DFT-r2SCAN run on Zr₂GaSb₃ in P4̄m2, shear strain of +1.2% between the [100] and [001] directions finished: average nearest-neighbor distance = 2.913 angstrom, shortest Sb–neighbor distance in the first coordination shell = 2.779 angstrom, maximum first-shell bond length around antimony = 3.476 angstrom
DFT-HSE06 run on ordered Mg₀.₅Zn₀.₅Se in P4̄m2, +0.75% isotropic strain within the (001) plane finished: calculated smallest direct gap = 2.861 eV